Q: What does mBEEF give for a fluorine-for-sulfur substitution (F_S) (site 1 of 2) in TaS2 (#166) (1/16 substitution)?
A: The D(E) averaged from about 0.4 eV below to about 0.4 eV above E_F is 0.459 states/eV per atom.

Q: What does r2SCAN give for Pb substituting for Ga (site 2 of 3) in Ba2Pt3PdGa4 (C222) (1 in 12)?
A: The D(E) averaged from about 0.4 eV below to about 0.4 eV above E_F is 0.488 states/eV per atom.

Task: estimate the PBEsol result for a neutral gallium antisite on the platinum site (Ga_Pt) (4-fold site) in Sr2IrPt3Ga4 (#115) (periodic cell with 30 atoms) (remark: doubtful: it relaxed to a cell whose proportions differ from the given one's by over 8%).
Answer: D(E) averaged from about 0.4 eV below to about 0.4 eV above E_F 0.475 states/eV per atom

Task: estimate the MN15-L result for Ca2Rh3P (#166).
Answer: D(E) averaged from about 0.4 eV below to about 0.4 eV above E_F 0.437 states/eV per atom

Q: What does PBEsol+U+SOC give for Ti2InN MAX phase?
A: The D(E) averaged from about 0.4 eV below to about 0.4 eV above E_F is 0.524 states/eV per atom.

Q: What does r2SCAN give for a neutral vacancy on the copper sublattice (V_Cu) (next to 7 Al and 3 Cu) in ZrCu5Al7 (#5) (periodic cell with 26 atoms)?
A: The D(E) averaged from about 0.4 eV below to about 0.4 eV above E_F is 0.254 states/eV per atom.

Task: estimate the HSE12+SOC result for CaRuBi2O8 (P2/m).
Answer: D(E) averaged from about 0.4 eV below to about 0.4 eV above E_F 0.108 states/eV per atom

Q: What does r2SCAN give for an arsenic-for-germanium substitution (As_Ge) in CoGaGe (#62) (with 12.5% arsenic)?
A: The D(E) averaged from about 0.4 eV below to about 0.4 eV above E_F is 0.557 states/eV per atom.

Task: estimate the HSE06+D3(BJ) result for an iodine-for-sulfur substitution (I_S) (next to 3 W) in WMoS2Te2 (#11) (1/8 substitution).
Answer: D(E) averaged from about 0.4 eV below to about 0.4 eV above E_F 0.247 states/eV per atom

Task: estimate the optPBE-vdW result for a neutral vacancy on the scandium sublattice (V_Sc) in MgYSc2Cu4 (#166) (periodic cell with 32 atoms).
Answer: D(E) averaged from about 0.4 eV below to about 0.4 eV above E_F 0.715 states/eV per atom

Task: estimate the r2SCAN result for a zinc-for-copper substitution (Zn_Cu) (7-fold site) in YCu3P2 (#164) (with 16.7% zinc).
Answer: D(E) averaged from about 0.4 eV below to about 0.4 eV above E_F 0.235 states/eV per atom

Task: estimate the HSE06 result for Ca4SnP (#123).
Answer: D(E) averaged from about 0.4 eV below to about 0.4 eV above E_F 0.322 states/eV per atom